DFT results

compound & method & remark & result \\
\hline
amorphous Sb–S (40 at.% Sb and 60 at.% S) & r2SCAN+rVV10 & a learned potential made the glass & phonon heat capacity C$_v$(100 K) in the harmonic approximation 0.228 kJ/(kg K); phonon heat capacity C$_v$(150 K) in the harmonic approximation 0.283 kJ/(kg K); phonon heat capacity C$_v$(200 K) in the harmonic approximation 0.313 kJ/(kg K); phonon heat capacity C$_v$(250 K) in the harmonic approximation 0.330 kJ/(kg K); phonon heat capacity C$_v$(300 K) in the harmonic approximation 0.340 kJ/(kg K); phonon heat capacity C$_v$(400 K) in the harmonic approximation 0.351 kJ/(kg K) \\
amorphous B68H32 at 1.469 g/cm³ & r2SCAN+rVV10 & a learned potential made the glass & phonon heat capacity C$_v$(500 K) in the harmonic approximation 2.10 kJ/(kg K); phonon heat capacity C$_v$(600 K) in the harmonic approximation 2.32 kJ/(kg K) \\